Simulation summary

DFT (r2SCAN) run on MgCr6Ge6 (Amm2) finished: worst-axis ρ0λ = 111 ×10⁻¹⁶ Ω m²
DFT (r2SCAN) run on MnFeIrGe (Pmn21) finished: worst-axis ρ0λ = 23.6 ×10⁻¹⁶ Ω m²
DFT (r2SCAN) run on Sc6GeAs5 (C2/m) finished: worst-axis ρ0λ = 33.4 ×10⁻¹⁶ Ω m²
DFT (r2SCAN) run on Y8IrCu2 (C2/m) finished: worst-axis ρ0λ = 38.8 ×10⁻¹⁶ Ω m², current spin polarization = 13 %
DFT (r2SCAN) run on LaY8 (Fmm2) finished: worst-axis ρ0λ = 46.7 ×10⁻¹⁶ Ω m², current spin polarization = -10 %
DFT (r2SCAN) run on Zr2CuAl5 (Pbam) finished: worst-axis ρ0λ = 18.4 ×10⁻¹⁶ Ω m²
DFT (r2SCAN) run on telluropalladinite (Pd9Te4) finished: worst-axis ρ0λ = 57.0 ×10⁻¹⁶ Ω m²
DFT (r2SCAN) run on La2ScIn2 (C2/m) finished: worst-axis ρ0λ = 86.8 ×10⁻¹⁶ Ω m², current spin polarization = 11 %
DFT (r2SCAN) run on ScHf2CuAu2Zn3 (Amm2) finished: worst-axis ρ0λ = 35.3 ×10⁻¹⁶ Ω m²
DFT (r2SCAN) run on MnNi2Pt (I-4m2) finished: worst-axis ρ0λ = 12.8 ×10⁻¹⁶ Ω m²
DFT (r2SCAN) run on Hf2Ti4In3N3 (C2/c) finished: worst-axis ρ0λ = 22.7 ×10⁻¹⁶ Ω m²
DFT (r2SCAN) run on Ti2S3 (R-3) finished: worst-axis ρ0λ = 74.8 ×10⁻¹⁶ Ω m²
DFT (r2SCAN) run on Sc3B4 (Immm) finished: worst-axis ρ0λ = 23.8 ×10⁻¹⁶ Ω m², current spin polarization = 21 %
DFT (r2SCAN) run on Sr2RhZn2 (C2/m) finished: worst-axis ρ0λ = 45.5 ×10⁻¹⁶ Ω m²
DFT (r2SCAN) run on Sc2InSn2 (P4/mbm) finished: worst-axis ρ0λ = 23.4 ×10⁻¹⁶ Ω m²
DFT (r2SCAN) run on Ir5Ga3 (Cmmm) finished: worst-axis ρ0λ = 18.5 ×10⁻¹⁶ Ω m²